First-principles data

According to PBE, LiCa2In in No. 225 has a density of states within about 0.2 eV of the Fermi level of 0.560 states/eV per atom and a mean Fermi velocity of 3.534 10⁵ m/s.